Simulation summary

According to r2SCAN, BaRaCaSO<sub>6</sub> (F-43m, no. 216) has a formation energy of -2.4 eV/atom.
According to PBEsol, AuAl<sub>2</sub>S<sub>3</sub>I (Cm, no. 8) has a formation energy of -0.8 eV/atom.
At the WC level, Ca5Bi2O2 (P4/mmm) shows a formation energy of -1.9 eV/atom.
At the LDA level, SrZn<sub>2</sub>Y (Fm-3m, no. 225) shows a formation energy of -0.2 eV/atom.
At the LDA level, La3RhAl3Sn2 (P-62m) shows a formation energy of -0.7 eV/atom.
At the RPA@r2SCAN level, ScRhCd<sub>4</sub> (F-43m, no. 216) shows a formation energy of -0.1 eV/atom.
According to r2SCAN, Be<sub>6</sub>TeO<sub>5</sub> (P31m, no. 157) has a formation energy of -2.2 eV/atom.
According to SOGGA, Hf<sub>4</sub>SeS (P-6m2, no. 187) has a formation energy of -1.0 eV/atom.
At the r2SCAN level, Ca2MgTe3 (P-3m1) shows a formation energy of -1.6 eV/atom.
At the MACE-MPA-0+D3(BJ) (machine-learned potential) level, BaSrScSbO6 (Cm) shows a formation energy of -3.0 eV/atom.
At the HSE06 level, Li<sub>2</sub>NaTa<sub>3</sub>O<sub>9</sub> (P-3m1, no. 164) shows a formation energy of -2.7 eV/atom.
According to optB86b-vdW, Y2Cu6B (Fm-3m) (remark: doubtful: it includes the strain energy of another functional's geometry) has a formation energy of 0.0 eV/atom.
At the optB88-vdW level, KC<sub>2</sub>S<sub>2</sub> (I4/mmm, no. 139) shows a formation energy of -0.3 eV/atom.
At the SOGGA level, BeZn<sub>3</sub>Se<sub>4</sub> (R3m, no. 160) (remark: doubtful: it includes the strain energy of another functional's geometry) shows a formation energy of -0.6 eV/atom.
According to optB88-vdW, Sn<sub>2</sub>SiGe<sub>3</sub> (P3m1, no. 156) has a formation energy of 0.1 eV/atom.
According to PBEsol, sodium manganese hydride (Na3MnH6) (R-3, No. 148) has a formation energy of -0.1 eV/atom.